DFT results

crystal; system; method; remark; oxygen-17 quadrupolar coupling C_Q [MHz]
a-InGaZnO₄ model prepared by cooling at 3 K/ps; O atom (bonded to 2 In, 1 Ga and 1 Zn at 1.86 to 2.30 Å), sample 7, generated by quenching, no defect introduced; LAK on r²SCAN geometries; "such values missed their lab check; a learned potential made the glass"; -2.03